Computed values

1. tetragonal YOCl, (100) surface, 5.8 Å thick film: DFT-PBEsol calculated minimum direct band gap 4.228 eV
2. V-Cr-Fe compound VCrFe$_2$ in F$\bar{4}$3m, No. 216, (110) surface, 6.0 Å thick film: SOGGA (remark: doubtful) WF 4.87 eV
3. Mg-Pt-Pd compound Mg$_2$PtPd$_3$ in Cmmm, No. 65: optB88-vdW mean density of states in a window of roughly ±0.2 eV centred on E$_F$ 0.461 states/eV per atom
4. Ta-Pd compound TaPd$_3$ in Pmmn, No. 59, (100) surface, 9.1 Å thick film: rMS-RPBEl WF 4.64 eV
5. Ti-In-Bi compound Ti$_5$In$_2$Bi in I4/mmm, No. 139, (100) surface, 10.4 Å thick film: PET-OMat-S (machine-learned potential) specific surface energy 1.14 J/m2
6. Zr-Rh-Au-Al compound Zr$_3$Rh$_2$AuAl$_3$ in P$\bar{6}$2m, No. 189, neutral N$_{i}$ center, 27-atom supercell, referenced to the pure elements: DFT-r2SCAN E$_f$ -0.91 eV
7. KNaC2 in Pnma, (010) surface, 13.6 Å film: DFT (LDA) E$_{vac}$ − E$_{VBM}$ 4.86 eV
8. vanadium platinum sulfide VPt$_3$S$_8$ in P$\bar{3}$m1, No. 164, Fe$_{Pt}$ center (site 1 of 2), substitution level 1/9: rVV10 mean density of states in a window of roughly ±0.4 eV centred on E$_F$ 0.412 states/eV per atom, spin polarization around the Fermi energy 29.89 %, total magnetization of the cell 5.015 μ_B, maximum spin magnetic moment on a single atom 1.370 μ_B
9. VSnS4 in Pmn21, sheet, 1 layer: HSE06+D3(BJ) magnetization M 0.17 μB/atom
10. NbPd, (100) film, about 9 Å thick (on the ordered crystal's own axes), with Ta for the outermost Nb: DFT (LDA) mean density of states in a window of roughly ±0.2 eV centred on E$_F$ 0.980 states/eV per atom
11. Co-Pt-Au-Cu compound Co$_2$Pt$_4$AuCu in P4mm, No. 99: DFT-PBEsol B$_0$ 237 GPa
12. Heusler MnCo2Si in Fm-3m, Nb substituting for Si, 1 in 8: DFT-r2SCAN substitution energy E$_{sub}$ 1.75 eV
13. strontium tin oxide Sr$_2$SnO$_4$ in P4$_2$/ncm, No. 138: SevenNet-l3i5+D3(BJ) (machine-learned potential) ΔE$_f$ -2.52 eV per atom
14. Mg5Cu, (10-10) film, about 9 Å thick ({11-20} on the underlying hexagonal axes), with In for the outermost Mg: sX-LDA mean density of states in a window of roughly ±0.2 eV centred on E$_F$ 0.303 states/eV per atom
15. Pt$_2$CoPdNi$_4$Si$_4$ in I4mm, No. 107: DFT (LDA) volume 11.9 Å³ per atom
16. SrZnSn2 in P21/m, (010) surface, 4.5 Å film: BEEF-vdW (remark: doubtful: it includes the strain energy of another functional's geometry) specific surface energy 0.52 J/m2